Crystal, System, Theory, Remark, E_vac − E_CBM [eV]
SnS2, sheet, revPBE+D3, -, 5.11
PtSSe, "sheet, two monolayers in the same orientation, selenium above sulfur", PBE+D3(BJ), doubtful, 5.39
WSe2, "sheet, bilayer, 180° twist, Se on top of W", PW91, -, 3.64
GaSe, "sheet, two layers, turned 180°, Se over Ga", PBEsol+D3(BJ), -, 4.04
MoTe2, sheet, HSE06@PBE, "doubtful: the step to a band edge, which was taken from another method's bands, may not hold here", 3.31
InS, "sheet, bilayer, 180° twist, S on top of In", PBE+D3(BJ), -, 4.70
Al2SeS, "sheet, two layers, parallel, Se over Al", PBE+D3(BJ), doubtful, 4.09
LuTlPI, "sheet, bilayer, 180° twist, Tl on top of Lu", rev-vdW-DF2, doubtful, 4.11
ordered In0.5Ga0.5Se, "sheet, bilayer, 180° twist, Se on top of Ga", r2SCAN+D3(BJ), doubtful, 4.21
WSSe, sheet, GGA-PBE, doubtful, 3.93
InSbSe2Te, "sheet, two layers, parallel, Te over Se", HSE06, doubtful, 5.80
BiInSeTe2, "sheet, bilayer, 180° twist, Te on top of In", PBE+D3(BJ), doubtful, 5.17
MoSeTe, "sheet, bilayer, 180° twist, Te on top of Mo", r²SCAN, doubtful, 4.86
MoS2, sheet, r²SCAN, -, 4.20
PbSe, sheet, LDA, doubtful, 4.47
ordered InTe0.5Se0.5, sheet, GGA-PBE, doubtful, 4.10
GeBiSbS4, sheet, rev-vdW-DF2, doubtful, 6.21
GeC, "sheet, two layers, turned 180°, C over C", revTPSS, -, 2.88
WSeTe, "sheet, two layers, turned 180°, Te over Se", r²SCAN, doubtful, 4.59
ZrNBr, "sheet, bilayer, 180° twist, Br on top of N", r2SCAN+rVV10, -, 4.69
Sc2SeTe2, "sheet, bilayer, 0° twist, Te atop Te", PBE+D3(BJ), doubtful, 4.90
Sb2Se2Te, sheet, PBE+D3(BJ), doubtful, 4.16
InScSTe2, "sheet, two layers, turned 180°, S over a deeper Te", HSEsol, doubtful, 4.69
Bi2Se3, "sheet, bilayer, 180° twist, Se on top of Bi", PBE+D3(BJ), -, 5.04
MoSSe, "sheet, bilayer, 180° twist, Se on top of S", r²SCAN, doubtful, 5.14
InGaS2, "sheet, two layers, parallel, S over a hollow", rVV10, doubtful, 5.05
ScSbSe2Te, "sheet, two monolayers in the same orientation, tellurium above selenium", LDA, doubtful, 4.21
Bi2Se2Te, "sheet, two monolayers in the same orientation, selenium above bismuth", LDA, -, 5.04
Bi2S3, "sheet, bilayer, parallel stacking, S above subsurface S", r2SCAN+D3(BJ), -, 5.23
InGaTe2, "sheet, two layers, parallel, Te over a hollow", r2SCAN+D3(BJ), doubtful, 4.12
CdI2, "sheet, two monolayers in the same orientation, iodine above cadmium", GGA-PBE, -, 4.02
BiSbSeTe2, "sheet, bilayer, 180° twist, Te on top of Sb", PBE+D3(BJ), doubtful, 4.40